DFT results

We ran hybrid DFT (HSE06) on a Be-for-Si substitution in β-silicon carbide (3C polytype, charge -1, spin 1/2, about C3v symmetry, nucleus: Si with 4 C at 1.88 to 1.89 Å, 4.64 Å from the atom with the most spin, mean of 3 alike) (remark: the isotropic part lacks core polarization) and found that its principal ²⁹Si hyperfine value (smallest in size) is -1.02 MHz, its principal ²⁹Si hyperfine value (middle in size) is -1.23 MHz and its principal ²⁹Si hyperfine value (largest in size) is -4.26 MHz.
When a substitutional Ga impurity next to the Ni interstitial in diamond cubic silicon (charge 0, spin 1/2, about Cs symmetry, nucleus: Si with 1 Ni at 2.31 Å and 4 Si at 2.35 to 2.46 Å, 2.31 Å from the atom with the most spin) is calculated with hybrid DFT (HSE06) (remark: the isotropic part lacks core polarization), the principal ²⁹Si hyperfine value (smallest in size) is -1.59 MHz, the principal ²⁹Si hyperfine value (middle in size) is -1.90 MHz and the principal ²⁹Si hyperfine value (largest in size) is -33.8 MHz.
We ran hybrid DFT (HSE06) on a Ga-for-Si substitution next to a Si vacancy in zinc-blende SiGe (an ordered alloy, charge 0, spin 1/2, about C1 symmetry, nucleus: Si with 4 Ge at 2.39 to 2.43 Å, 5.95 Å from the atom with the most spin) (remark: the isotropic part lacks core polarization) and found that its principal ²⁹Si hyperfine value (smallest in size) is -19.8 MHz, its principal ²⁹Si hyperfine value (middle in size) is -20.5 MHz and its principal ²⁹Si hyperfine value (largest in size) is -35.4 MHz.